{"compound": "a-HfO2 (6.7 OH/nm²)", "system": "reaction O-H* + Hf(NMe2)4 → O-Hf(NMe2)3* + HNMe2 (Hf(NMe2)4 = tetrakis(dimethylamido)hafnium) at a full inhibitor layer of butyltrihydroxysilane (bound by Si(nBu)(OH)3 + OH* → SiC4H11O3* + H2O; 4.2 per nm²), 1.19 nm² cell, gas at 10 Pa", "method": "transition-state theory on rev-vdW-DF2//r²SCAN+rVV10", "remark": "not checked against measurements; from a constrained structure, not a true saddle; one patch of a glass that a learned potential made; other bonds change too; the final products' energy is unknown; the reference layer relaxed to a lower form; with estimated vibrations", "log10 of the net rate per site in s⁻¹, ignoring competing reactions (150 °C)": -70.4, "log10 of the net rate per site in s⁻¹, ignoring competing reactions (250 °C)": -58.0, "log10 of the net rate per site in s⁻¹, ignoring competing reactions (350 °C)": -49.5}
{"compound": "bare TiN(100) surface", "system": "reaction RuO4 → RuO3* + O* at a full inhibitor layer of diethyl sulfide (bound by Et2S → C2H5S* + C2H5*; 2.2 per nm²), 1.78 nm² cell, gas at 10 Pa", "method": "transition-state theory on rev-vdW-DF2//r²SCAN+rVV10", "remark": "not checked against measurements; an unconfirmed saddle; its electronic state is in doubt; other bonds change too; with estimated vibrations", "Arrhenius activation energy of the reaction from the adsorbed state (250 °C) [eV]": 0.13, "log10 of the rate constant of the reaction from the adsorbed state in s⁻¹ (250 °C)": 11.9}
{"compound": "amorphous SiO2 with 4.1 OH per nm²", "system": "reaction O-H* + Ir(MeCp)(chd) → O-Ir(MeCp)(chd·H)* (Ir(MeCp)(chd) = (1,3-cyclohexadiene)(methylcyclopentadienyl)iridium) at a full inhibitor layer of (dimethylamino)trimethylsilane (bound by SiMe3(NMe2) + H* → SiC3H9* + C2H7N; 2.8 per nm²), 1.45 nm² cell, gas at 10 Pa", "method": "transition-state theory on rev-vdW-DF2//r²SCAN+rVV10", "remark": "not checked against measurements; from a constrained structure, not a true saddle; one patch of a glass that a learned potential made; the slab has a lower form; with estimated vibrations", "log10 of the rate constant of the reaction from the adsorbed state in s⁻¹ (250 °C)": -40.0}
{"compound": "clean W(110) surface", "system": "WCl5 adsorbed on a full inhibitor layer of aniline (bound by aniline → C6H6N* + ½ H2; 2.7 per nm²), less one molecule per cell,, 1.48 nm² cell, gas at 10 Pa", "method": "transition-state theory on optB88-vdW//r²SCAN+rVV10", "remark": "not checked against measurements; with estimated vibrations", "log10 of the equilibrium fractional coverage by the intact molecule, ignoring reactions (400 °C)": 0.0}
{"compound": "clean Cu(100) surface", "system": "bis(ethylcyclopentadienyl)ruthenium adsorbed on a full inhibitor layer of butanethiol (bound by BuSH → C4H9S* + ½ H2; 5.9 per nm²), less one molecule per cell,, 1.01 nm² cell", "method": "transition-state theory on r²SCAN+rVV10", "remark": "not checked against measurements; crowded by its periodic images; the reference layer relaxed to a lower form; with estimated vibrations", "Arrhenius activation energy of molecular desorption (250 °C) [eV]": 0.58, "log10 of the prefactor of molecular desorption in s⁻¹ (250 °C)": 18.2, "log10 of the rate constant of molecular desorption in s⁻¹ (150 °C)": 11.3, "log10 of the rate constant of molecular desorption in s⁻¹ (250 °C)": 12.6}
{"compound": "(0001)-oriented Ru with a (2×2) superstructure of hcp-bound O (one O per four surface Ru atoms)", "system": "reaction Ru(tmm)(CO)3 → Ru(tmm)(CO)2* + CO* (Ru(tmm)(CO)3 = tricarbonyl(trimethylenemethane)ruthenium) at a full inhibitor layer of (dimethylamino)trimethylsilane (bound by SiMe3(NMe2) → SiC3H9* + C2H6N*; 1.1 per nm²), 1.76 nm² cell, gas at 10 Pa", "method": "transition-state theory on r²SCAN+rVV10", "remark": "not checked against measurements; a higher saddle may lie on the way; from a constrained structure, not a true saddle; the inhibitors move aside, over an unknown barrier; with estimated vibrations", "log10 of the prefactor of the reaction from the adsorbed state in s⁻¹ (250 °C)": 13.1, "log10 of the rate constant of the reaction from the adsorbed state in s⁻¹ (250 °C)": 8.1}